DFT results

crystal	case	method	remark	thermochemical onset at 0 K [eV]
dissociative ionization of gaseous (CF$_{3}$)$_{2}$C=CH$_{2}$ to (CF$_{3}$)$_{2}$CCH⁺ + H + 2e⁻ by electron impact	parent molecule: hexafluoroisobutene	PBE0-D3(BJ)//ωB97X-D3(BJ)	-	14.41
gas-phase ion-pair formation e⁻ + GeF4(thf) → GeF3(thf)⁺ + F⁻ + e⁻	thf: tetrahydrofuran	PBE0-D3(BJ)//ωB97X-D3(BJ)	not checked against measurements	8.54